DFT results

Cd2Cs2SPo2 in C2/m was studied in r²SCAN+rVV10, where its harmonic mean of the directional hole effective masses equals 0.425 m₀.
Within DFT-PBEsol, Ru2Co4NiPtAl8 in I4/mmm is found to have a heat of formation of -0.7 eV per atom.